Simulation summary

Compound & Space group & Case & Functional & Result \\
\hline
RhIrAl$_{2}$ & P4/mmm, no. 123 & - & GGA-PBE & density of states N(E) averaged over approximately E$_{F}$ ± 0.2 eV 0.317 states/eV per atom; ⟨v$_{F}$⟩ 4.526 10⁵ m/s \\
NiAl$_{2}$ & Fm$\bar{3}$m, no. 225 & - & PET-OMat-S (machine-learned potential) & formation energy per atom -0.44 eV per atom \\
TaPtSi2 & Pmn21 & - & PET-MAD-S 1.6 (machine-learned potential) & formation energy per atom -0.41 eV per atom \\
strontium magnesium niobate (Sr$_{3}$MgNb$_{2}$O$_{9}$) & P$\bar{3}$m1, no. 164 & +1% uniaxial strain along [11-20], other dimensions held & GGA-PBE & calculated bandgap energy 2.78 eV \\
TaW$_{2}$MoS$_{8}$ & Pmm2, no. 25 & - & PBE+D3(BJ) & a-axis lattice constant 3.192 Å; lattice constant b 11.99 Å; unit-cell parameter c 5.534 Å; density 7.063 g cm⁻³; mean nearest-neighbour (NN) spacing 2.412 Å \\
HfTa$_{2}$MoC$_{4}$ & R3m, no. 160 & -1.5% uniaxial strain along [1-100] & r²SCAN & mean transverse normal strain 0.363 % \\
cadmium carbonate (CdCO$_{3}$) & R$\bar{3}$c, no. 167 & on the lattice of MnCO3 & GGA-PBE & single-crystal elastic constant C33 151.3 GPa; single-crystal elastic constant C44 46.08 GPa; Poisson's ratio (Hill) 0.398; polycrystalline P-wave velocity 6.247 km/s; shear sound speed (polycrystalline) 2.567 km/s; Debye temperature from elastic wave velocities 394.9 K \\
NaSn$_{3}$ & Pm$\bar{3}$m, no. 221 & -1.2% uniaxial strain along [001] & MACE-MPA-0 (machine-learned potential) & lowest zone-center optical phonon frequency (negative if imaginary) 43.79 cm^-1 \\